| compound | space group | system | theory | remark | surface energy γ [J m⁻²] | lab value |
|---|---|---|---|---|---|---|
| (211) Ta$_6$ReAu surface | Pm$\bar{3}$ | - | r²SCAN | - | 2.93 | - |
| (112) NaTh$_2$AgSb$_2$O$_2$ surface | P$\bar{4}$m2 | - | r²SCAN | - | 0.65 | - |
| (110) Cu$_2$MnAl Heusler alloy surface | - | - | r²SCAN | - | 1.58 | - |
| (331) CaF$_2$ surface | Fm$\bar{3}$m | - | r²SCAN | - | 0.65 | CaF2 (Fm-3m): surface energy 0.45 J/m² (experimental) |
| CeBi3Ir4O14 | R-3m | (11-20) surface | r²SCAN | - | 1.33 | - |
| (100) Cd$_5$InSb$_2$As$_3$ surface | Cc | - | r2SCAN+rVV10 | - | 0.63 | - |
| (10$\bar{1}$1) Au$_3$Ga$_4$Al$_2$ surface | P$\bar{3}$m1 | - | r²SCAN | - | 0.92 | - |
| (107) Cr$_2$Mn$_3$H$_5$ surface | I4/mmm | - | r²SCAN | - | 1.43 | - |
| (201) Mn$_3$FeTiN$_4$ surface | Cmm2 | - | r²SCAN | may be polar | 1.31 | - |
| (02$\bar{2}$1) La$_2$TiNbO$_3$N$_3$ surface | R3 | - | r²SCAN | - | 1.41 | - |
| ZrNb3Fe8 | P3m1 | (01-13) surface | r²SCAN | - | 2.59 | - |
| (10$\bar{1}$3) MnFeCo surface | P$\bar{3}$m1 | - | r²SCAN | - | 2.22 | - |
| (110) Zn$_3$RuO$_4$ surface | I4/mmm | - | r²SCAN | - | 1.22 | - |
| (001) ordered PrMn$_2$Ge$_{0.25}$Si$_{0.75}$C surface | Pmm2 | - | r²SCAN | - | 1.57 | - |
| Cs2CoBr4 | Pnma | (001) surface | r2SCAN+rVV10 | - | 0.16 | - |
| (100) ScV$_2$Pd$_4$Sb$_4$ surface | I$\bar{4}$2m | - | r²SCAN | - | 1.10 | - |
| CrGe2 | I4/mcm | (112) surface | r²SCAN | - | 1.07 | - |
| (130) Mn$_2$WN$_3$ surface | Cm | - | r²SCAN | may be polar | 1.59 | - |
| Na3CaY3Te7 | R3m | (11-20) surface | r2SCAN+rVV10 | - | 0.73 | - |
| (10$\bar{1}$7) Ni$_2$FeRuO$_6$ surface | R3 | - | r2SCAN+U | - | 1.28 | - |
| (101) RbAg$_2$F$_4$ surface | P2$_1$/m | - | r²SCAN | - | 0.21 | - |
| (110) NaAlPo$_2$ surface | I$\bar{4}$2d | - | r²SCAN | - | 0.27 | - |
| (11$\bar{2}$0) Ti$_3$MoMn$_6$Al$_2$ surface | P3m1 | - | r²SCAN | - | 2.05 | - |
| KLi3S2 | P-3m1 | (0001) surface | r²SCAN | - | 0.41 | - |
| V2SiO4 | Imma | (130) surface | r2SCAN+U | may be polar | 1.67 | - |
| (001) MgZnScAlS$_5$ surface | Pm | - | r2SCAN+rVV10 | - | 0.13 | - |
| As2TeS2 | Cm | (010) surface | r2SCAN+rVV10 | perhaps lowered by a distortion | 0.48 | - |
| (110) ScMnAu$_4$ surface | P4/mmm | - | r²SCAN | - | 1.07 | - |
| LiMnP | Pbam | (120) surface | r²SCAN | - | 0.61 | - |
| (101) Li$_2$MnGaN$_4$ surface | I$\bar{4}$ | no spin | r²SCAN | - | 1.13 | - |
| Ti4MnC5 | I4/m | (001) surface | r²SCAN | - | 1.67 | - |
| (10$\bar{1}$2) Nb$_4$V$_3$Mn$_{11}$ surface | P$\bar{3}$m1 | - | r²SCAN | - | 2.31 | - |